Simulation summary

When a (10-10)-oriented slab of gallium nitride (GaN) (about 8 Å thick, with indium in place of the outermost gallium) is calculated with HSE06@PBE, the calculated direct band gap is 1.281 eV. We ran DFT (LDA) on a sheet of BiSbTe3 in Cm (1 layer) and found that its calculated direct band gap is 0.989 eV. We ran DFT-HSE06 on HfS4Ti in P2/m and found that its calculated direct band gap is 1.031 eV. When a (110) slab of B2N3Sc in C2/m (7.6 Å thin film) is calculated with DFT-PBEsol, the calculated direct band gap is 2.233 eV.